Calculated properties

| crystal | space group | system | method | remark | result |
|---|---|---|---|---|---|
| HfZrO4 | Pc | interstitial N, polar orthorhombic phase, Hf and Zr in alternate (001) planes, charge -2, spin 1/2, about C1 symmetry, nucleus: Zr with 7 O at 2.08 to 2.49 Å and 1 N at 2.27 Å, 2.27 Å from the atom with the most spin | hybrid DFT (HSE06) | this charge is never the stable one | e²qQ/h (⁹¹Zr) -30.8 MHz; asymmetry parameter of the electric-field-gradient (EFG) tensor 0.72; N↑ − N↓ in the atom's Voronoi cell 0.001 electrons; integrated s spin density inside the atomic PAW sphere -0.001 electrons; d-orbital spin population in the atom's PAW sphere 0.001 electrons |
| MoOCl4 on α-cristobalite SiO2(101) with 2.4 trimethylsiloxy and 2.4 OH groups per nm² | - | associative (non-dissociative) adsorption at 0.61 nm⁻² | r2SCAN+rVV10 | not checked against measurements; one of several forms of this termination | ΔE_ads (negative means binding) -0.56 eV |
| anatase TiO2 | - | (101) film at -1% biaxial strain, space group C2/m | DD-PBE0 on r2SCAN+rVV10 geometries | not checked against measurements | calculated electronic band gap 3.50 eV |
| reaction RhH(PF3)4(g) + AlH3(N(CH3)3)(g) → RhAl(s) + N(CH3)3(g) + 4 PF3(g) + 2 H2(g) | - | - | rev-vdW-DF2 | this method missed its lab check, putting depositions too far uphill | reaction energy without zero-point or thermal corrections -0.23 eV; free energy of reaction, ΔGr, at 200 °C and a partial pressure of 1 bar for each gas -3.91 eV; free energy of reaction, ΔGr, at 300 °C and a partial pressure of 1 bar for each gas -4.61 eV; free energy of reaction, ΔGr, at 400 °C and a partial pressure of 1 bar for each gas -5.30 eV |
| clean Ru(0001) | - | reaction BuNH2 → C4H10N* + H* (by C-H scission; BuNH2 = butylamine), surface cell area 1.01 nm² | RPBE//r2SCAN+rVV10 | r2SCAN+rVV10 missed its lab check on barriers | activation barrier from the adsorbed state 0.83 eV; transition-state energy referenced to the reactants at infinite separation 0.57 eV |
| otherwise H-terminated Si(110) | - | band of the umbrella of SiH3 bonded to Ge (2 modes per cell) at the reacting site after the step Si2H6(g) → SiH3* + SiH3* (at two bonded surface atoms (bare Ge and bare Ge)), 1.3 nm² surface cell | DFT (PBEsol) | not checked against measurements; the product may have lower forms; rough, from few k-points | infrared band strength per cell, summed over the two in-plane axes 360 km/mol |
| O(2×1)/Mo(110) with threefold-hollow adsorption at θ_O = 0.5 | - | surface Mo atom (bonded to O and 10 Mo, and to C of the adsorbate; 1.0 Å below the adsorbate-free surface's top heavy atom) beside intact adsorbed CO, adsorbate coverage of 0.89 per nm² | r2SCAN+rVV10 | - | r(Mo-O) 2.10 Å; min. Mo-Mo bond distance 2.66 Å; maximum Mo–Mo bond length 3.29 Å; Mo–C bond length to the adsorbate 2.01 Å |
| clean Cu(111) | - | (cyclopentadienyl)tris(dimethylamido)hafnium adsorbed on a full inhibitor layer of benzotriazole (bound by benzotriazole → C6H4N3* + ½ H2; 4.7 per nm²), surface cell area 1.48 nm² | transition-state theory on r2SCAN+rVV10 | not checked against measurements; with estimated vibrations | base-10 logarithm of the rate constant for desorption of the intact molecule in s⁻¹ at 150 °C 12.7 |